the second transition state in the aqueous oxidation of the Ge-Si bond of GeH2(SiH3)-SiH3 (a cluster model of SiGe) by HO2⁻, 4 further explicit waters, etchant at 1 mol/L, multistep oxidation; at this point: Ge-Si breaks; B3LYP-D4/C-PCM; r(Ge–Si_leaving): 3.205 Å; absolute value of the imaginary frequency: 67 cm-1
amorphous In-Zn oxide (In:Zn = 2:1), O atom (bonded to 3 In and 1 Zn at 1.98 to 2.30 Å) (the higher in coupling of 2 such), defect-free, quenched sample 6; r2SCAN with semicore states (remark: such values missed their lab check; a learned potential made the glass); ¹⁷O C_Q: 2.04 MHz